| Compound | Space group | Case | Method | Remark | Result |
|---|---|---|---|---|---|
| SnCdHg2Se4 | I-42m, no. 121 | - | PET-MAD-S 1.6 (machine-learned potential) | - | elastic stiffness coefficient c11 53.10 GPa; elastic stiffness coefficient c12 42.61 GPa; elastic stiffness coefficient c13 41.14 GPa; elastic stiffness coefficient c33 47.91 GPa; elastic stiffness coefficient c44 -3.55 GPa; highest zone-center phonon frequency of the computed cell 171.0 cm^-1 |
| CoPtF6 | R-3, no. 148 | Ga_Co center, 1 in 4 | WC | - | net spin magnetisation per cell 8.013 Bohr magnetons; largest local magnetic moment (spin contribution) 2.654 Bohr magnetons |
| Mg4Pd3Au(11-20) surface | R-3m, no. 166 | 6.7 Å film | EAM (force field) | - | E_surf 0.83 J m-2 |
| MnPtRhPd6 | Cm | - | HSE06 | not the ground state | net magnetization 0.93 μB/atom |